Calculated properties

formula, space group, case, functional, remark, result
Au2InSn3, P-6m2, "Hg substituting for Au (next to 1 Au, 1 In and 6 Sn), 1 in 12", DFT (PBEsol), -, density of states within about 0.4 eV of the Fermi level 0.436 states/eV per atom
InN, -, "Mn incorporated on the In sublattice, 12.5% Mn", OFR2, -, net spin moment of the cell 3.972 μB; largest spin moment on one atom 3.569 μB
MoSeTe, #44, "2D sheet, 1 layer", DFT-LDA, -, ionization potential 5.33 eV
H3SBr, R3m, "neutral S vacancy, 35-atom cell, from the pure elements", r2SCAN+D3(BJ), -, formation energy 1.34 eV
CaIr4Si2, #136, -, HSE06 hybrid DFT, doubtful: it includes the strain energy of another functional's geometry, formation energy -0.75 eV/atom
(100)-oriented Co2PtSi2 surface, #127, 9.9 Å film, PBEsol+SOC, doubtful: it includes the strain energy of another functional's geometry, surface energy 2.30 J/m2
palmierite-type Ba3Nb2O8, R-3m, "Sc substituting for Nb, 1 in 4", BEEF-vdW, -, net spin moment of the cell 2 μB; largest spin moment on one atom 0.424 μB
Heusler Co2MnGa, Fm-3m, "(110) surface, 8.0 Å film", rSCAN, doubtful: it includes the strain energy of another functional's geometry, surface energy 2.22 J/m2
Ba4Ag2N, P21/m, "(010) surface, 3.8 Å film", optB88-vdW, -, calculated band gap 0.00 eV
Cd2MgSTe2, #8, "Sb incorporated on the Te sublattice (next to 2 Cd and 2 Mg), 1 in 12", r2SCAN meta-GGA, -, lattice constant a 14.80 Å; lattice constant b 4.375 Å; lattice constant c 6.346 Å; mean distance from the doped site to its 4 nearest neighbours 2.778 Å; change in volume per atom -0.059 %
Ag3Al4Ni5Ti4, #215, -, DFT (PBEsol), doubtful, energy of mixing from TiAg2Al and TiNi2Al in the Fm-3m structure 58.09 meV/atom
Al2Ti5Zn, #12, "Sn incorporated on the Al sublattice, 1 in 8", r2SCAN meta-GGA, -, lattice constant a 5.663 Å; lattice constant b 5.662 Å; lattice constant c 8.581 Å; mean distance from the doped site to its 12 nearest neighbours 2.885 Å; change in volume per atom 1.195 %
YNiO3, Pnma, "(001) surface, 5.1 Å film", DFT-LDA, doubtful: it includes the strain energy of another functional's geometry, surface energy 1.67 J/m2
MnPt5, Cmmm, -, DFT-LDA, -, density of states within about 0.2 eV of the Fermi level 1.096 states/eV per atom; spin polarisation near the Fermi level 23.00 %; largest spin moment on one atom 3.529 μB
β-SeO2, Pmc21, "H substituting for O (site 3 of 3), 1 in 16", v2-sregTM, -, net spin moment of the cell 1.004 μB; largest spin moment on one atom 0.331 μB
AuSbTe, C2/c, "(110) surface, 12.6 Å film", r2SCAN meta-GGA, -, electron affinity 4.42 eV